With DFT (PBEsol), we obtain for the band of the rock of CH3 bonded to N (mixed with the antisymmetric N-C stretch of CH3 bonded to N; the 2nd highest in wavenumber of 3 such; 10 modes per cell) at the reacting site after the step Hf(NMe2)4 → Hf(NMe2)3* + NMe2* on clean GaN(101̄0) (1.0 nm² cell) (remark: not checked against measurements; the product may have lower forms; rough, from few k-points) an I_IR per cell (in-plane, x + y) of 130 km/mol.

With rev-vdW-DF2, we obtain for the band of the Ge-Si stretch of SiH3 bonded to Ge (one mode per cell) at the reacting site after the step SiH3Cl(g) → SiH3* + Cl* (at neighbouring atoms of two dimers in one row (bare Ge and bare Ge)) on Si (001) (2×1 phase, H-capped elsewhere) (2.4 nm² cell) (remark: not checked against measurements; the product may have lower forms) an infrared intensity per cell for polarization perpendicular to the surface of 0.0 km/mol.

With DFT (PBEsol), we obtain for the band of the rock of CH3 bonded to Pt (mixed with the bend of CH bonded to two C and Pt; 5 modes per cell) at the reacting site after the step Pt(MeCp)Me3 → Pt(MeCp)Me2* + Me* on Ru(0001) + 1/4 ML O (hcp hollows, 2×2) (1.0 nm² cell) (remark: not checked against measurements; the product may have lower forms) an infrared intensity per cell for polarization perpendicular to the surface of 5.2 km/mol.

Calculations on the band of the Si-O stretch of OH bonded to Si (mixed with the motion of the slab's own bonds; bend of OH bonded to Si; the higher in wavenumber of 2 such; 2 modes per cell) at the reacting site after the step O-H* + SiMe2(NMe2)2 → O-SiMe2(NMe2)* + HNMe2 on (101)-oriented alpha-cristobalite SiO₂ with 4.9 Q3 Si-OH surface sites per nm² (1.6 nm² cell) with DFT (PBEsol) (remark: not checked against measurements; the product may have lower forms; rough, from few k-points) yield an I_IR per cell (in-plane, x + y) of 240 km/mol.